Q: What does EAM (force field) give for WPt5 (space group R32) (remark: without LO-TO splitting)?
A: The maximum zone-center phonon frequency (no LO-TO splitting) is 151 cm-1.

Task: estimate the DFT (r2SCAN) result for PtNi2Co3 (space group P4/mmm).
Answer: unit cell dimension a 2.547 Å, c lattice constant 10.79 Å, theoretical density 11.61 g/cm^3 and avg. NN distance rNN 2.501 Å

Q: What does MACE-MPA-0 (machine-learned potential) give for CsPdH3 (space group P63/mmc)?
A: The B0 is 28 GPa.

Task: estimate the DFT (r2SCAN) result for Hf3N (space group R-3c).
Answer: density of states N(E) averaged over approximately EF ± 0.2 eV 0.627 states/eV per atom